Computed values

| crystal | functional | remark | migration energy of the substitutional nickel–silver vacancy complex along [001] [eV] | migration energy of the substitutional nickel–silver vacancy complex along [1-30] [eV] | barrier to nickel migration by an interstitial or interstitialcy mechanism along [001] [eV] | barrier to nickel migration by an interstitial or interstitialcy mechanism along [1-30] [eV] |
|---|---|---|---|---|---|---|
| Ni diffusion within the Σ5 symmetric tilt grain boundary with (310) boundary plane and [001] tilt axis in fcc Ag | r²SCAN | this method missed its lab check | 0.61 | 0.69 | 0.66 | 0.99 |